Computed values

| compound | symmetry | system | method | remark | top optical phonon [cm⁻¹] |
|---|---|---|---|---|---|
| AgInSnTe4 | I-4 | - | DFT (LDA) | without LO-TO splitting | 187 |
| Mg2Cd2STe3 | Cm, monoclinic | - | DFT-r2SCAN | without LO-TO splitting | 280 |
| K4H2O2BrCl | Pm | - | SevenNet-l3i5 (machine-learned potential) | without LO-TO splitting | 3648 |
| LaIn2Al | P4/mmm, tetragonal | - | DFT-HSE06 | without LO-TO splitting | 206 |
| IrSF | P3m1, trigonal | at 6 GPa | rVV10 | without LO-TO splitting | 460 |
| hexagonal NbB2 | - | +1.6% biaxial strain in the (10-10) plane, other dimensions held | DFT-r2SCAN | without LO-TO splitting | 784 |
| Pt4SiGe3 | Cm, monoclinic | - | PET-OMAD-S (machine-learned potential) | without LO-TO splitting | 374 |
| AgKH2 | R3m, rhombohedral | - | r2SCAN+D4 | without LO-TO splitting | 1051 |
| WPtAgAl | F-43m, cubic | - | DFT-r2SCAN | without LO-TO splitting | 258 |
| PtS | P42/mmc, tetragonal | -2.4% biaxial strain in the (110) plane | GFN1-xTB (tight binding) | doubtful: it relaxed to a cell whose proportions differ from the given one's by over 8%; without LO-TO splitting | 390 |
| Y3CuPbS7 | P63, hexagonal | - | DFT-PBEsol | without LO-TO splitting | 348 |
| RbKCd2P2 | P-3m1 | - | DFT-PBEsol | without LO-TO splitting | 277 |
| Ca2SeTe | P-6m2, hexagonal | - | DFT-PBEsol | without LO-TO splitting | 223 |
| Sb4Se4TeS | P2/m, monoclinic | -1.5% biaxial strain in the (001) plane, other dimensions held | MACE-MPA-0+D3(BJ) (machine-learned potential) | without LO-TO splitting | 214 |
| AuAsTe4 | C2/m, monoclinic | +1.5% uniaxial strain along [100] | DFT-PBEsol | without LO-TO splitting | 156 |
| Sn3Si7 | I-4m2 | - | DFT-PBEsol | without LO-TO splitting | 461 |